DFT results

| formula | method | remark | result |
|---|---|---|---|
| AlP(110) (F$\bar{4}$3m) deposited on Cu$_3$NbSe$_4$(110) (P$\bar{4}$3m) | r²SCAN+rVV10 with HSE06 band edges | - | valence offset (film less substrate) -0.55 eV; conduction offset (film less substrate) -0.43 eV |
| Co(10$\bar{1}$1) (P6$_3$/mmc) on a CaO$_2$(001) (I4/mmm) substrate | r²SCAN+rVV10 | - | shortest distance across 1.83 Å; interface dipole -0.65 eV |
| 1L-HfSe$_3$/1L-MoS$_2$ | r²SCAN+rVV10 | - | binding energy 17.34 meV/Å²; spacing 3.478 Å; interface dipole -0.099 eV |
| InP/In$_{0.6875}$Ga$_{0.3125}$As$_{0.375}$P$_{0.625}$ interface, pseudomorphic on InP(110) | HSE06 with spin–orbit coupling | - | electron barrier from the first layer into the second -0.162 eV; hole barrier from the first layer into the second -0.225 eV; theoretical first layer's gap 1.384 eV; theoretical second layer's gap 0.997 eV |
| film of V$_3$Pt on GaN(10$\bar{1}$0) | r2SCAN | - | interface energy 1.85 J/m² |
| Pm-3m NiAl(110) on F-43m ScNiSb(110) | r²SCAN+rVV10 | this method failed a lab check: work of separation | work of separation 2.28 J/m² |
| film of VCoSi on BeTe(001) | r2SCAN | - | interface energy 1.79 J/m² |
| Hf$_{0.9}$Si$_{0.1}$O$_2$–GaN interface | r²SCAN with hybrid band edges | a learned potential made the glass | hole barrier 1.184 eV |
| Co(0001)/BaF$_2$(110) (fluorite type) interface | r²SCAN+rVV10 | - | spacing 2.42 Å |
| Fe(110) (Im$\bar{3}$m) on a GaP(110) (F$\bar{4}$3m) substrate | r²SCAN+rVV10 | this method failed a lab check: work of separation | work of separation 2.88 J/m² |
| BaCeO$_3$(001) (Pnma) on a Te(10$\bar{1}$0) (P3$_1$21) substrate | r²SCAN+rVV10 | - | work of separation 0.62 J/m²; shortest distance across 2.36 Å; interface dipole -1.00 eV |
| F-43m CuI(110) on P-4m2 AlInAs2(100) [zincblende (110)] | r²SCAN+rVV10 with HSE06 band edges | not checked against measurements | valence offset (film less substrate) -0.31 eV; conduction offset (film less substrate) 0.84 eV |